crystal  space group  system  method  directionally averaged tensile surface stress [N/m]
niobium telluride NbTe4  P4/mcc  (210) surface, Te-terminated, with Te, a half layer of Te and Te beneath  r2SCAN+rVV10  0.2
lanthanum iron silicide LaFe2Si2  I4/mmm  (101) surface, terminated by a half layer of La, with Fe beneath  r²SCAN  0.1
fcc La  -  (110) surface, La-terminated, with La beneath  r²SCAN  1.0
titanium niobium carbide TiNb5C4  C2/m  (20-1) surface, terminated by 1.5 Nb (out of 2 Nb), with 2 C beneath  r²SCAN  2.5
m-Nb12O29  -  (20-1) surface, terminated by O (out of NbO), with Nb (out of NbO2), 2 O (out of NbO2), Nb (out of NbO) and 2 O beneath  r²SCAN  3.6
bismuth manganese tin oxide BiMnSnO6  P42nm  (100) surface, O-terminated, with 2 O, BiMnSn, 2 O, O, O and 2 O beneath  r²SCAN  0.4
galena (PbS)  -  (111) surface, terminated by a half layer of Pb, with S beneath  r2SCAN+rVV10  0.2
Tl4Ta2S11  P-1  (001) surface, ending in S over Tl  r2SCAN+rVV10  0.3